First-principles data

Measurements on ThS2 (Pnma) find a formation enthalpy of -626.3 kJ/mol, or -2.164 eV/atom (298 K).
Q: What does vdW-DF3-opt2 give for PbCl2-type ThS2 (Pnma, No. 62)?
A: The E_form is -2.14 eV atom⁻¹.

Measurements on Mo2S3 (P21/m) find a formation enthalpy of -98 kcal/mol (298 K).
Task: estimate the OFR2 result for Mo2S3 (P21/m).
Answer: E_form -0.80 eV atom⁻¹

Q: What does revPBE+D3 give for spinel CdCr2S4 (Fd-3m) (remark: D3 may have made this false)?
A: The E_form is -0.88 eV atom⁻¹.

Q: What does rev-vdW-DF2 give for 1T-VSe2?
A: The E_form is -0.71 eV atom⁻¹.